First-principles data

compound  functional  remark  shortest bond from adsorbate Al to surface Mo [Å]  shortest bond from adsorbate C to surface Mo [Å]  shortest bond from adsorbate H to surface Mo [Å]  shortest bond from adsorbate F to surface Mo [Å]  longest Al-C bond length within the adsorbate [Å]  C-H bond length within the adsorbate [Å]
Al(CH$_{3}$)$_{3}$F* on Mo(110)  rev-vdW-DF2  some starts fell apart, so it may be short-lived  3.05  2.39  2.08  2.17  2.07  1.15